Simulation summary

We ran DFT-LDA on perovskite CaTiO3 with 1 Ce for Ti in 8 formula units (stress-free, space group P1, pseudocubic axes a ≤ b ≤ c, single domain at 0 K and fixed strain) (remark: the same calculation in r2SCAN+rVV10 missed its lab check; the cell is polar, so this may be a frozen ferroelectric's response; r2SCAN+rVV10 overestimates undoped CaTiO3's permittivity) and found that its minimum eigenvalue of the total (electronic + ionic) dielectric tensor is 55.5, its middle principal value of the diagonalised static permittivity tensor is 67.7 and its max. principal static k-value is 79.7. When perovskite BaTiO$_{3}$:Al,Nb (1 Al_Ti + 1 Nb_Ti per 8 f.u.) (Cm symmetry, lowest in energy of the configurations tested, zero-stress cell, axes a$_{pc}$ ≤ b$_{pc}$ ≤ c$_{pc}$, single domain at constant strain and 0 K) is calculated with r²SCAN+rVV10 with PBEsol's Born charges and ε∞ (remark: this method missed its lab check; the cell is polar, so this may be a frozen ferroelectric's response), the minimum eigenvalue of the total (electronic + ionic) dielectric tensor is 39.9, the middle principal value of the diagonalised static permittivity tensor is 76.5 and the max. principal static k-value is 86.2. When perovskite SrZrO$_{3}$:Al,F (1 Al_Zr + 1 F_O per 8 f.u.) (most stable configuration found, fully relaxed, P1 symmetry, pseudocubic a ≤ b ≤ c, clamped single-domain values at 0 K) is calculated with r²SCAN+rVV10 with PBEsol's Born charges and ε∞ (remark: this method missed its lab check; the cell is polar, so this may be a frozen ferroelectric's response), the minimum eigenvalue of the total (electronic + ionic) dielectric tensor is 27.2, the middle principal value of the diagonalised static permittivity tensor is 29.4 and the max. principal static k-value is 43.6. When perovskite SrZrO$_{3}$:Zn,Nb (1 Zn_Zr + 2 Nb_Zr per 8 f.u.) (lowest-energy ordering found, zero-stress cell, space group P$\bar{1}$, pseudocubic lattice parameters a ≤ b ≤ c, single domain at 0 K under fixed strain) is calculated with DFT-LDA (remark: the same calculation in r2SCAN+rVV10 missed its lab check), the minimum eigenvalue of the total (electronic + ionic) dielectric tensor is 36.1, the middle principal value of the diagonalised static permittivity tensor is 39.5 and the max. principal static k-value is 51.3. We ran r²SCAN+rVV10 with PBEsol's Born charges and ε∞ on RP Sr$_{4}$Hf$_{3}$O$_{10}$ (monodomain P21/c phase under (001) epitaxial strain of 0%, referred to ideal Ruddlesden-Popper axes a ≤ b, fixed-strain response at 0 K) (remark: not checked against measurements; the Ruddlesden-Popper cell can't hold tilts that may lower it) and found that its minimum eigenvalue of the total (electronic + ionic) dielectric tensor is 18.9, its middle principal value of the diagonalised static permittivity tensor is 23.8 and its max. principal static k-value is 32.1. We ran r²SCAN+rVV10 with PBEsol's Born charges and ε∞ on rutile TiO2 with 1 Sc for Ti and 1 P for Ti in 16 formula units (lowest arrangement found, stress-free, space group Fmm2, the ideal rutile cell's axes a ≤ b, single domain at 0 K and fixed strain) (remark: this method missed its lab check; a very soft mode makes the permittivity uncertain along one axis; functionals disagree on whether it's polar; the cell is polar, so this may be a frozen ferroelectric's response; undoped rutile TiO2 comes out much too soft) and found that its minimum eigenvalue of the total (electronic + ionic) dielectric tensor is 128, its middle principal value of the diagonalised static permittivity tensor is 328 and its max. principal static k-value is 610. We ran r²SCAN+rVV10 with PBEsol's Born charges and ε∞ on perovskite BaZrO3 with 1 Y for Zr and 1 F for O in 8 formula units (lowest arrangement found, stress-free, space group Cm, pseudocubic axes a ≤ b ≤ c, single domain at 0 K and fixed strain) (remark: this method missed its lab check; the cell is polar, so this may be a frozen ferroelectric's response) and found that its minimum eigenvalue of the total (electronic + ionic) dielectric tensor is 38.8, its middle principal value of the diagonalised static permittivity tensor is 44.4 and its max. principal static k-value is 47.3. When perovskite SrZrO3 with 1 Ta for Zr and 1 N for O in 8 formula units (lowest arrangement found, stress-free, space group P1, pseudocubic axes a ≤ b ≤ c, single domain at 0 K and fixed strain) is calculated with r²SCAN+rVV10 with PBEsol's Born charges and ε∞ (remark: this method missed its lab check; the cell is polar, so this may be a frozen ferroelectric's response), the minimum eigenvalue of the total (electronic + ionic) dielectric tensor is 33.7, the middle principal value of the diagonalised static permittivity tensor is 36.9 and the max. principal static k-value is 41.7. When perovskite SrTiO$_{3}$ with 4 Sr replaced by Ba in a supercell of 8 formula units (one quasi-random cell, (110) film at -2% biaxial strain, space group Ama2, pseudocubic axes a ≤ b, single domain at 0 K and fixed strain) is calculated with DFT-LDA (remark: the same calculation in r2SCAN+rVV10 missed its lab check; for one orientation of the dopants; the cell is polar, so this may be a frozen ferroelectric's response; omits the quantum motion that keeps real SrTiO3 non-polar), the minimum eigenvalue of the total (electronic + ionic) dielectric tensor is 107, the middle principal value of the diagonalised static permittivity tensor is 129 and the max. principal static k-value is 136. When perovskite SrZrO$_{3}$ with 2 Zr replaced by Sn in a supercell of 8 formula units (one quasi-random atomic arrangement, lattice vectors frozen at their stress-free values, symmetry P21/m, pseudo-cubic axes a, b, c from shortest to longest, one domain at 0 K) is calculated with DFT (PBEsol) (remark: the same calculation in r2SCAN+rVV10 missed its lab check), the minimum eigenvalue of the total (electronic + ionic) dielectric tensor is 26.1, the middle principal value of the diagonalised static permittivity tensor is 29.8 and the max. principal static k-value is 32.9. When BaTiO$_{3}$ perovskite, Ba site shared with 1 La and 1 K per 8 formula units (Cm symmetry, lowest in energy of the configurations tested, zero-stress cell, axes a$_{pc}$ ≤ b$_{pc}$ ≤ c$_{pc}$, single domain at constant strain and 0 K) is calculated with r²SCAN+rVV10 with PBEsol's Born charges and ε∞ (remark: this method missed its lab check; functionals disagree over twofold along one direction; the cell is polar, so this may be a frozen ferroelectric's response), the minimum eigenvalue of the total (electronic + ionic) dielectric tensor is 40.4, the middle principal value of the diagonalised static permittivity tensor is 88.4 and the max. principal static k-value is 97.8. We ran DFT-LDA on RP Ca$_{4}$Ti$_{3}$O$_{10}$ ((001) film at +2% biaxial strain, space group Pc, the ideal Ruddlesden-Popper cell's axes a ≤ b, single domain at 0 K and fixed strain) (remark: the same calculation in r2SCAN+rVV10 missed its lab check; the Ruddlesden-Popper cell can't hold tilts that may lower it; the cell is polar, so this may be a frozen ferroelectric's response) and found that its minimum eigenvalue of the total (electronic + ionic) dielectric tensor is 27.5, its middle principal value of the diagonalised static permittivity tensor is 89.8 and its max. principal static k-value is 97.5. When a (110)-oriented BaTiO$_{3}$/BaZrO$_{3}$ perovskite superlattice (3 and 1 cation planes in turn, stress-free, space group Pmm2, pseudocubic axes a ≤ b, single domain at 0 K and fixed strain) is calculated with r²SCAN+rVV10 with PBEsol's Born charges and ε∞ (remark: this method missed its lab check; the cell is polar, so this may be a frozen ferroelectric's response), the minimum eigenvalue of the total (electronic + ionic) dielectric tensor is 22.9, the middle principal value of the diagonalised static permittivity tensor is 145 and the max. principal static k-value is 224. When rutile TiO$_{2}$ with 2 La_Ti and 2 Li_i per 8-f.u. cell (lowest-energy ordering found, stress-free lattice, symmetry P1, ideal rutile axes chosen so that a ≤ b, single domain, mechanically clamped response at 0 K) is calculated with DFT (PBEsol) (remark: the same calculation in r2SCAN+rVV10 missed its lab check; the rutile cell is partly reconstructed; undoped rutile TiO2 comes out much too soft), the minimum eigenvalue of the total (electronic + ionic) dielectric tensor is 14.9, the middle principal value of the diagonalised static permittivity tensor is 20.2 and the max. principal static k-value is 30.3. When RP Sr$_{5}$Hf$_{4}$O$_{13}$ (space group Cmc2_1, stress-free, a ≤ b (ideal Ruddlesden-Popper axes), single-domain crystal at 0 K under fixed strain) is calculated with r²SCAN+rVV10 with PBEsol's Born charges and ε∞ (remark: not checked against measurements), the minimum eigenvalue of the total (electronic + ionic) dielectric tensor is 20.4, the middle principal value of the diagonalised static permittivity tensor is 23.9 and the max. principal static k-value is 30.6. When rock-salt MgO with 2 B for Mg and 1 Mg vacancy in 16 formula units (lowest arrangement found, stress-free, space group Fmm2, pseudocubic axes a ≤ b ≤ c, single domain at 0 K and fixed strain) is calculated with r²SCAN+rVV10 with PBEsol's Born charges and ε∞ (remark: this method missed its lab check; r2SCAN+rVV10 misses the rise in permittivity seen in real (Be,Mg)O films), the minimum eigenvalue of the total (electronic + ionic) dielectric tensor is 8.14, the middle principal value of the diagonalised static permittivity tensor is 8.62 and the max. principal static k-value is 11.3.